First-principles data

Calculations on Ag1 As1 In2 S2 (I-4m2) with PBEsol yield a volume of 25.3 Å³/atom. With RPA@r2SCAN, we obtain for Ti4InGa (C2/m) (remark: doubtful: it includes the strain energy of another functional's geometry) a formation energy of -0.27 eV/atom. Calculations on ScTiRh intermetallic (P-62m) with r2SCAN (remark: doubtful) yield a resistivity at 300 K of 168.6 μΩ cm. With r2SCAN, we obtain for Li2 Mg1 Si1 Te4 (I-42m) an electron effective mass of 0.39 m_e.